First-principles data

## In3ScO6 (R-3), R-3 order with 12% unlike pairs
MACE-MPA-0 (machine-learned potential) results
energy relative to the ordered R3 structure: -7.303 meV/atom

## indium gallium oxide InGa₃O₆ (R3̄), ordering with R3̄ symmetry, 12% of pairs unlike
GGA-PBEsol results
energy relative to the ordered R3 structure: 2.430 meV/atom